{"compound": "CH₃CHCHCH₂(ads) → CH₂CHCHCH₂(ads) + H(ads) on the Ru(101̄1) surface", "method": "harmonic transition-state theory on rev-vdW-DF2", "remark": "this method missed its lab check on barriers", "log₁₀ of the forward rate constant k_f (s⁻¹) at 200 °C": 10.8, "log₁₀ of the forward rate constant k_f (s⁻¹) at 300 °C": 11.2, "log₁₀ of the forward rate constant k_f (s⁻¹) at 400 °C": 11.5, "lg(k_rev/s⁻¹) at 300 °C, site-normalised, unit coverages": 6.4}
{"compound": "reaction CH₂CCH* + O* → CH₂CC* + OH* on the Mo(111) surface", "method": "harmonic transition-state theory on r2SCAN+rVV10//rev-vdW-DF2", "remark": "the same calculation in rev-vdW-DF2 missed its lab check on barriers", "log10 of the forward rate coefficient in s⁻¹ per surface site at 200 °C, for unit coverages of the reactants": -0.7, "log10 of the forward rate coefficient in s⁻¹ per surface site at 300 °C, for unit coverages of the reactants": 1.7, "log10 of the forward rate coefficient in s⁻¹ per surface site at 400 °C, for unit coverages of the reactants": 3.4, "lg(k_rev/s⁻¹) at 300 °C, site-normalised, unit coverages": 3.5}
{"compound": "SiHF₃* → SiF₃* + H* on the Si-terminated NiSi₂(111) surface", "method": "harmonic transition-state theory on optB88-vdW//rev-vdW-DF2", "remark": "the same calculation in rev-vdW-DF2 missed its lab check on barriers", "log₁₀ of the forward rate constant k_f (s⁻¹) at 200 °C": 5.5, "log₁₀ of the forward rate constant k_f (s⁻¹) at 300 °C": 6.5, "log₁₀ of the forward rate constant k_f (s⁻¹) at 400 °C": 7.3, "lg(k_rev/s⁻¹) at 300 °C, site-normalised, unit coverages": 2.2, "common logarithm of the reaction probability per molecule striking the surface from the gas at 300 °C": -6.5}
{"compound": "CHOH(ads) → COH(ads) + H(ads) on the Rh(211) surface", "method": "harmonic transition-state theory on RPBE//rev-vdW-DF2", "remark": "no saddle, as the path falls straight to the products", "log₁₀ of the forward rate constant k_f (s⁻¹) at 200 °C": 9.1, "log₁₀ of the forward rate constant k_f (s⁻¹) at 300 °C": 9.9, "log₁₀ of the forward rate constant k_f (s⁻¹) at 400 °C": 10.4, "lg(k_rev/s⁻¹) at 300 °C, site-normalised, unit coverages": 5.4}